* bare monoclinic HfO2(-111), surface O atom (bonded to 3 Hf, and to Hf of the adsorbate; 0.2 Å below the adsorbate-free surface's top heavy atom) beside the adsorbed product of the step HfCl4 → HfCl3* + Cl*, coverage 0.76 per nm²: r²SCAN+rVV10 (remark: the product may have lower forms) O-Hf bond length (min) 2.18 angstrom, distance from O to its farthest bonded Hf neighbor 2.52 angstrom, substrate–adsorbate bond distance d(O–Hf) 2.04 angstrom